Compound & Space group & System & Theory & Remark & Result \\
\hline
CoFe3 & P4/mmm, no. 123 & - & PW91 & - & electronic density of states near the Fermi level (within about 0.2 eV) 0.521 states/eV per atom; avg. Fermi velocity v_F 3.890 10⁵ m/s; spin polarization near E_F -14.53 %; highest spin magnetic moment among all atomic sites 2.590 Bohr magnetons \\
HfWNi4 & - & (100) film, about 8 Å thick ({001} on the underlying tetragonal axes), with Co for the outermost Ni & PBEsol & - & electronic density of states near the Fermi level (within about 0.2 eV) 0.885 states/eV per atom; spin polarization near E_F 4.51 %; highest spin magnetic moment among all atomic sites 0.659 Bohr magnetons \\
CaAl2C2 (110) surface & P2/m, no. 10 & 10.0-Å-thick slab & PBEsol & - & electronic density of states near the Fermi level (within about 0.2 eV) 0.212 states/eV per atom \\
ZrNbC2 & R-3m & (11-20) surface, 8.1 Å film & PBE & - & electronic density of states near the Fermi level (within about 0.2 eV) 0.299 states/eV per atom \\
bcc Fe & Im-3m & (001) surface, 8.5 Å film & r2SCAN & - & electronic density of states near the Fermi level (within about 0.2 eV) 0.578 states/eV per atom; spin polarization near E_F -53.30 %; highest spin magnetic moment among all atomic sites 3.201 Bohr magnetons \\
Ru & - & thin film exposing the (0001) face, t ≈ 11 Å, outermost Ru atoms replaced with Ir & LDA (VWN) & - & electronic density of states near the Fermi level (within about 0.2 eV) 1.091 states/eV per atom \\
Zr3Al (111) surface & Pm-3m, no. 221 & 5.1-Å-thick slab & PBE & - & electronic density of states near the Fermi level (within about 0.2 eV) 2.001 states/eV per atom \\
L11 NiCu & R-3m & (10-10) surface, 4.2 Å film & PBEsol & - & electronic density of states near the Fermi level (within about 0.2 eV) 1.331 states/eV per atom \\
EuCo2Si2 & I4/mmm, no. 139 & - & PBE & doubtful & electronic density of states near the Fermi level (within about 0.2 eV) 1.042 states/eV per atom; spin polarization near E_F 50.92 % \\
NiSi (001) surface & Pmmn, no. 59 & 14.0-Å-thick slab & PBE & - & electronic density of states near the Fermi level (within about 0.2 eV) 0.388 states/eV per atom \\
TaNbAsP & Imm2, no. 44 & - & rev-vdW-DF2 & - & electronic density of states near the Fermi level (within about 0.2 eV) 0.176 states/eV per atom \\
CrFeSb2 (10-10) surface & P-3m1, no. 164 & 6.8-Å-thick slab & PBEsol & - & electronic density of states near the Fermi level (within about 0.2 eV) 0.938 states/eV per atom; spin polarization near E_F -26.26 %; highest spin magnetic moment among all atomic sites 2.853 Bohr magnetons \\